monoclinic Cs(NH3)OH (P2_1/c) was studied in r²SCAN+rVV10, where its valence-band separation E_v1 − E_v2 equals 0.00 eV.
Within r²SCAN, triclinic US2O9 (P-1) is found to have a valence-band separation E_v1 − E_v2 of 0.08 eV.
Within r²SCAN+rVV10, monoclinic C3H7N11O2 (Cc) is found to have a valence-band separation E_v1 − E_v2 of 0.00 eV.
orthorhombic CuScSnSe2S (Cmcm) was studied in r²SCAN, where its valence-band separation E_v1 − E_v2 equals 0.19 eV.
Within r²SCAN, monoclinic NdCrO4Cl (C2/m) is found to have a valence-band separation E_v1 − E_v2 of 0.29 eV.
monoclinic RbK5H6 (C2/m) was studied in r²SCAN, where its valence-band separation E_v1 − E_v2 equals 0.00 eV.
Within r²SCAN+rVV10, trigonal CsBiCdBr6 (P312) is found to have a valence-band separation E_v1 − E_v2 of 0.20 eV.
AuC3NH5Cl (P21/m) was studied in r²SCAN+rVV10, where its valence-band separation E_v1 − E_v2 equals 0.51 eV.
Within r²SCAN+rVV10, monoclinic Tl2PbGeS4 (P2_1/c) is found to have a valence-band separation E_v1 − E_v2 of 0.00 eV.
trigonal Tb2ErN3 (P-3m1) was studied in r²SCAN, where its valence-band separation E_v1 − E_v2 equals 0.00 eV.
Within r²SCAN, RbNa2LiF4 (Cmcm) is found to have a valence-band separation E_v1 − E_v2 of 0.00 eV.
Within r²SCAN+rVV10, cubic Na6BaBr8 (Fm-3m) is found to have a valence-band separation E_v1 − E_v2 of 0.00 eV.
Within r²SCAN, RbV2AsO8 (P-3) is found to have a valence-band separation E_v1 − E_v2 of 0.00 eV.
KBiSn2F8 (P2/m) was studied in r²SCAN+rVV10, where its valence-band separation E_v1 − E_v2 equals 1.06 eV.
NASICON NaSn2(PO4)3 (R-3c) was studied in r²SCAN, where its valence-band separation E_v1 − E_v2 equals 0.04 eV.
hexagonal PbCdOS (P6_3mc) was studied in r²SCAN, where its valence-band separation E_v1 − E_v2 equals 0.00 eV.